First-principles data

α-quartz SiO2 (space group P3221), Sn on Si's site next to a vacancy of O, charge +2 by DFT (r2SCAN) → Bader atomic charge at a single O site (distance to defect centre: 3.1 Å) -1.39 e, Bader atomic charge at a single Si site (distance to defect centre: 3.9 Å) 3.21 e, Bader atomic charge at a single Si site (distance to defect centre: 4.2 Å) 3.23 e, Bader atomic charge at a single O site (distance to defect centre: 4.5 Å) -1.57 e, Bader atomic charge at a single Si site (distance to defect centre: 4.6 Å) 3.21 e, Bader atomic charge at a single O site (distance to defect centre: 4.7 Å) -1.65 e